compound, space group, theory, result
BaLaMg4Pt2, "Amm2, No. 38", DFT (r2SCAN), volume 24.8 Å³ per atom
BaZn2Ga2, I4/mmm, DFT (r2SCAN), reflectance (450 nm) 51 %; reflectance (550 nm) 54 %; reflectance (633 nm) 64 %; reflectance (650 nm) 67 %
DyTiO3Cl, C2/m, DFT (r2SCAN), electron effective mass 6.00 electron masses
Ag6TaVSe8, "P-4m2, No. 115", r2SCAN+rVV10, bulk modulus 24 GPa
C18H4F10O6, "Aea2, No. 41", r2SCAN+rVV10, formation energy -0.70 eV per atom
FeZnSb6, "C2/m, No. 12", r2SCAN+rVV10, formation energy 0.09 eV per atom
Rb6Ba4Cu12Se13, "Im-3, No. 204", r2SCAN+rVV10, gap slope with pressure 83.1 meV/GPa; computed gap slope with log volume -3.16 eV; computed least direct gap slope with log volume -3.16 eV; hydrostatic bulk modulus 38.0 GPa
Cs3CaZn2F9, "P-3m1, No. 164", hybrid DFT (HSE06), computed least direct gap 7.44 eV; computed band gap with spin-orbit coupling 7.43 eV